First-principles data

Task: estimate the CCSD(T)//ωB97X-D3(BJ) result for the gas-phase ion-pair formation e⁻ + PdOCl → PdO⁺ + Cl⁻ + e⁻ (remark: not checked against measurements).
Answer: thermodynamic threshold energy at 0 K 8.40 eV

Q: What does ωB97M-V//ωB97X-D3(BJ) give for the gas-phase dissociative electron attachment e⁻ + AuMe2(PMe3) → AuMe(PMe3) + CH3⁻ (remark: not checked against measurements)?
A: The thermodynamic threshold energy at 0 K is 0.16 eV.

Task: estimate the PBE0-D3(BJ)//ωB97X-D3(BJ) result for TiCl3⁺ formation from gas-phase TiCl3Br (e⁻ + TiCl3Br → TiCl3⁺ + Br + 2e⁻) (remark: not checked against measurements).
Answer: thermodynamic threshold energy at 0 K 12.12 eV

Q: What does B2GP-PLYP-D3(BJ)//ωB97X-D3(BJ) give for the gas-phase dissociative electron attachment e⁻ + HfCl3(OtBu) → HfCl3⁻ + OtBu (remark: not checked against measurements)?
A: The thermodynamic threshold energy at 0 K is 4.36 eV.

Q: What does ωB97M-V//ωB97X-D3(BJ) give for the gas-phase dissociative ionization e⁻ + Si(allyl)(OMe)3 → Si(OMe)3 + allyl⁺ + 2 e⁻ (remark: not checked against measurements)?
A: The thermodynamic threshold energy at 0 K is 11.54 eV.

Task: estimate the CCSD(T)//ωB97X-D3(BJ) result for the gas-phase DEA pathway from Mg(O2CH)2 to the fragment anion O2CH⁻ and its neutral counterpart Mg(O2CH) (remark: not checked against measurements).
Answer: thermodynamic threshold energy at 0 K 2.23 eV

Task: estimate the ωB97M-V//ωB97X-D3(BJ) result for the gas-phase dissociative ionization e⁻ + SiH2(OMe) → SiH2⁺ + OCH3 + 2 e⁻ (remark: not checked against measurements).
Answer: thermodynamic threshold energy at 0 K 12.60 eV

Task: estimate the ωB97M-V//ωB97X-D3(BJ) result for CBr3⁺ formation from gas-phase CHBr3 (e⁻ + CHBr3 → CBr3⁺ + H + 2e⁻).
Answer: thermodynamic threshold energy at 0 K 11.76 eV